Calculated properties

Crystal  System  Theory  Remark  Result
amorphous InGaZnO4 (cooled at 270 K/ps)  Zn atom (bonded to 4 O at 1.86 to 2.04 Å), defect-free, quenched sample 4  r²SCAN with semicore states  such values missed their lab check; a learned potential made the glass  electric quadrupole interaction constant C_Q(⁶⁷Zn) -24.5 MHz
amorphous oxide of Ga and Zn in the atomic ratio 1:2  Zn atom (bonded to 3 O; to 4 O without the defect; 2.01 Å from the defect) at an O vacancy (charge 0; the missing O was bonded to 1 Ga and 2 Zn; nearest metals Ga at 1.5 Å, Zn at 1.6 Å, Zn at 2.0 Å, Ga at 3.1 Å and Zn at 3.6 Å)  LAK on r²SCAN geometries  such values missed their lab check; a learned potential made the glass  electric quadrupole interaction constant C_Q(⁶⁷Zn) 28.6 MHz
amorphous multicomponent oxide with In, Ga and Zn cations in a mole ratio of 1:1:2  Zn atom (bonded to 4 O at 1.91 to 2.11 Å), defect-free, melt-quenched sample 6  LAK on r²SCAN geometries  such values missed their lab check; a learned potential made the glass  electric quadrupole interaction constant C_Q(⁶⁷Zn) 24.4 MHz
amorphous oxide of In and Zn in the atomic ratio 1:3  Zn atom (bonded to 4 O; to 5 O without the defect; 3.42 Å from the defect) at an O vacancy (charge 0; the missing O was bonded to 2 In and 2 Zn; nearest metals In at 1.4 Å, Zn at 2.1 Å, In at 2.7 Å, Zn at 3.2 Å and Zn at 3.3 Å)  HSE06 on r²SCAN geometries  such values missed their lab check; a learned potential made the glass; includes a lasting rearrangement of the glass  electric quadrupole interaction constant C_Q(⁶⁷Zn) -15.3 MHz
amorphous In-Ga-Zn oxide (In:Ga:Zn = 2:2:1)  Zn atom (bonded to 5 O; 2.76 Å from the defect) at interstitial H (charge +1; as a hydroxyl; nearest metals Ga at 2.4 Å, In at 2.5 Å, Zn at 2.8 Å, Ga at 2.9 Å and In at 3.4 Å)  HSE06 on r²SCAN geometries  such values missed their lab check; a learned potential made the glass  electric quadrupole interaction constant C_Q(⁶⁷Zn) -22.1 MHz
amorphous multicomponent oxide with In, Ga and Zn cations in a mole ratio of 3:1:2  Zn atom (bonded to 5 O; 3.52 Å from the defect) at interstitial H (charge -1; as H on metal; nearest metals Ga at 1.6 Å, Zn at 2.1 Å, In at 3.1 Å, Zn at 3.2 Å and In at 3.3 Å)  LAK on r²SCAN geometries  such values missed their lab check; a learned potential made the glass; usually not the lowest form at this charge; includes a lasting rearrangement of the glass  electric quadrupole interaction constant C_Q(⁶⁷Zn) -23.9 MHz
amorphous multicomponent oxide with In, Ga and Zn cations in a mole ratio of 1:3:6  Zn atom (bonded to 4 O at 1.88 to 2.02 Å), defect-free, melt-quenched sample 3  LAK on r²SCAN geometries  such values missed their lab check; a learned potential made the glass; the sign means little, as η is near 1  electric quadrupole interaction constant C_Q(⁶⁷Zn) 20.8 MHz
amorphous multicomponent oxide with In, Ga and Zn cations in a mole ratio of 5:1:6  Zn atom (bonded to 4 O; 2.30 Å from the defect) at an O vacancy holding one H (charge -1; as H on metal; the missing O was bonded to 1 In, 1 Ga and 2 Zn; nearest metals Zn at 1.9 Å, Ga at 1.9 Å, In at 2.2 Å, Zn at 2.3 Å and Zn at 3.4 Å)  HSE06 on r²SCAN geometries  such values missed their lab check; a learned potential made the glass; it may ionize in a larger cell; metals trap two of the electrons, and in HSE06 such forms are almost never as stable as charge +1  electric quadrupole interaction constant C_Q(⁶⁷Zn) 35.1 MHz
amorphous multicomponent oxide with In, Ga and Zn cations in a mole ratio of 1:1:4  Zn atom (bonded to 5 O at 1.97 to 2.39 Å), defect-free, melt-quenched sample 4  LAK on r²SCAN geometries  such values missed their lab check; a learned potential made the glass  electric quadrupole interaction constant C_Q(⁶⁷Zn) 28.6 MHz
amorphous oxide of Ga and Zn in the atomic ratio 1:5  Zn atom (bonded to 4 O; 3.69 Å from the defect) at an O vacancy (charge +2; the missing O was bonded to 1 Ga and 3 Zn; nearest metals Zn at 2.1 Å, Zn at 2.2 Å, Zn at 2.3 Å, Ga at 2.4 Å and Zn at 3.5 Å)  LAK on r²SCAN geometries  such values missed their lab check; a learned potential made the glass; includes a lasting rearrangement of the glass  electric quadrupole interaction constant C_Q(⁶⁷Zn) 20.4 MHz
amorphous oxide of In and Zn in the atomic ratio 1:5  Zn atom (bonded to 5 O at 2.01 to 2.33 Å), defect-free, melt-quenched sample 2  DFT (r2SCAN)  such values missed their lab check; a learned potential made the glass  electric quadrupole interaction constant C_Q(⁶⁷Zn) -11.0 MHz; EFG asymmetry parameter η 0.74
amorphous oxide of Ga and Zn in the atomic ratio 1:1  Zn atom (bonded to 4 O; 3.13 Å from the defect) at interstitial H (charge -1; as H on metal; nearest metals Ga at 1.6 Å, Ga at 2.2 Å, Ga at 3.0 Å, Zn at 3.1 Å and Zn at 3.3 Å)  LAK on r²SCAN geometries  such values missed their lab check; a learned potential made the glass; usually not the lowest form at this charge  electric quadrupole interaction constant C_Q(⁶⁷Zn) -12.5 MHz
amorphous multicomponent oxide with In, Ga and Zn cations in a mole ratio of 2:1:2  Zn atom (bonded to 6 O; 3.99 Å from the defect) at interstitial H (charge -1; as H on metal; nearest metals In at 1.8 Å, Zn at 1.8 Å, In at 3.0 Å, Zn at 3.1 Å and Zn at 3.2 Å)  DFT (r2SCAN)  such values missed their lab check; a learned potential made the glass; usually not the lowest form at this charge  electric quadrupole interaction constant C_Q(⁶⁷Zn) -30.9 MHz; EFG asymmetry parameter η 0.77
amorphous multicomponent oxide with In, Ga and Zn cations in a mole ratio of 2:1:3  Zn atom (with a share of the trapped electrons; neighbours O at 1.87, 2.19 and 2.22 Å; nearest metal In at 2.46 Å; 2.41 Å from the defect) at an O vacancy holding one H (charge -1; as H on metal; the missing O was bonded to 1 In, 1 Ga and 2 Zn; nearest metals In at 1.9 Å, Ga at 1.9 Å, Zn at 2.4 Å, Zn at 2.4 Å and Zn at 3.4 Å)  HSE06 on r²SCAN geometries  such values missed their lab check; a learned potential made the glass; it may ionize in a larger cell; metals trap two of the electrons, and in HSE06 such forms are almost never as stable as charge +1  electric quadrupole interaction constant C_Q(⁶⁷Zn) -40.4 MHz; EFG asymmetry parameter η 0.09
amorphous multicomponent oxide with In, Ga and Zn cations in a mole ratio of 3:1:1  Zn atom (bonded to 4 O; to 5 O without the defect; 2.56 Å from the defect) at an O vacancy holding one H (charge -1; as H on metal; the missing O was bonded to 2 In and 2 Zn; nearest metals Zn at 2.0 Å, In at 2.3 Å, In at 2.4 Å, Ga at 2.5 Å and Zn at 2.6 Å)  LAK on r²SCAN geometries  such values missed their lab check; a learned potential made the glass; it may ionize in a larger cell; metals trap two of the electrons, and in HSE06 such forms are almost never as stable as charge +1  electric quadrupole interaction constant C_Q(⁶⁷Zn) 15.5 MHz
amorphous oxide of In and Zn in the atomic ratio 1:1  Zn atom (bonded to 4 O; to 5 O without the defect; 2.28 Å from the defect) at an O vacancy holding two H (charge +2; as one H on metal and a hydroxyl; the missing O was bonded to 3 In and 1 Zn; nearest metals Zn at 1.9 Å, In at 2.2 Å, In at 2.2 Å, In at 2.7 Å and Zn at 3.3 Å)  HSE06 on r²SCAN geometries  such values missed their lab check; a learned potential made the glass; the structure isn't a minimum in HSE06  electric quadrupole interaction constant C_Q(⁶⁷Zn) -18.8 MHz
amorphous multicomponent oxide with In, Ga and Zn cations in a mole ratio of 4:2:3  Zn atom (bonded to 4 O; 3.19 Å from the defect) at interstitial H (charge -1; as a hydroxyl; nearest metals Zn at 2.3 Å, Zn at 2.5 Å, Zn at 2.7 Å, In at 2.7 Å and In at 2.8 Å)  DFT (r2SCAN)  such values missed their lab check; a learned potential made the glass; it may ionize in a larger cell; metals trap two of the electrons, and in HSE06 such forms are almost never as stable as charge +1  electric quadrupole interaction constant C_Q(⁶⁷Zn) 21.9 MHz; EFG asymmetry parameter η 0.53
amorphous multicomponent oxide with In, Ga and Zn cations in a mole ratio of 1:4:1  Zn atom (bonded to 6 O; to 4 O without the defect; 3.45 Å from the defect) at an O vacancy (charge 0; the missing O was bonded to 1 In and 2 Ga; nearest metals In at 1.1 Å, Ga at 1.5 Å, Ga at 3.2 Å, Ga at 3.3 Å and Ga at 3.4 Å)  DFT (r2SCAN)  such values missed their lab check; a learned potential made the glass; includes a lasting rearrangement of the glass  electric quadrupole interaction constant C_Q(⁶⁷Zn) 18.5 MHz; EFG asymmetry parameter η 0.54